First-principles data

Y6In2CO (Fm-3m), neutral O interstitial, 30-atom cell, from the pure elements
functional: DFT-HSE06
remark: doubtful: it includes the strain energy of another functional's geometry
formation energy E_f: -3.73 eV

AlCdCuS3 (Cm), neutral S monovacancy (next to 1 Al, 2 Cd and 1 Cu), 36-site supercell, all Δμ = 0 relative to the elemental phases
functional: GAM
remark: doubtful: it includes the strain energy of another functional's geometry
formation energy E_f: 1.98 eV

SrLaTi2O6 (Pmn21), neutral La-on-Sr antisite, 40-atom cell, from the pure elements
functional: vdW-DF
remark: doubtful: it includes the strain energy of another functional's geometry
formation energy E_f: 0.10 eV

MnMg3N3 (Cmcm), neutral N monovacancy (5-fold site), 28-site supercell, all Δμ = 0 relative to the elemental phases
functional: MACE-MPA-0 (machine-learned potential)
formation energy E_f: 1.97 eV

BiPdTi6 (Pm-3), neutral Bi monovacancy, 32-site supercell, all Δμ = 0 relative to the elemental phases
functional: vdW-DF-cx
remark: doubtful: it includes the strain energy of another functional's geometry
formation energy E_f: 3.59 eV

GaIn3Mg2O8 (R-3m), neutral Ga antisite on the In site, 56-site supercell, all Δμ = 0 relative to the elemental phases
functional: vdW-DF-cx
remark: doubtful: it includes the strain energy of another functional's geometry
formation energy E_f: -0.98 eV

SnK2TeO6 (R3), neutral O monovacancy (site 2 of 2), 30-site supercell, all Δμ = 0 relative to the elemental phases
functional: DFT-PBEsol
formation energy E_f: 2.75 eV

Al2GaIn4As7 (R3m), neutral In self-interstitial, 42-site supercell, all Δμ = 0 relative to the elemental phases
functional: r2SCAN+D3(BJ)-ATM
remark: doubtful
formation energy E_f: 2.64 eV

PbCdSe2 (R3m), neutral Cd vacancy, 28-atom cell, from the pure elements
functional: r2SCAN+rVV10+SOC
remark: doubtful
formation energy E_f: 2.98 eV

Sc6PtBi2 (P31m), neutral Pt-on-Bi antisite, 27-atom cell, from the pure elements
functional: DFT-PBEsol
formation energy E_f: -0.36 eV

Zn5MgO6 (Pm), neutral F interstitial, 24-site supercell, all Δμ = 0 relative to the elemental phases
functional: DFT-PBEsol
formation energy E_f: -0.16 eV

NiCaSi3 (I4mm), neutral Ni monovacancy, 25-site supercell, all Δμ = 0 relative to the elemental phases
functional: DFT-PBEsol
formation energy E_f: 2.56 eV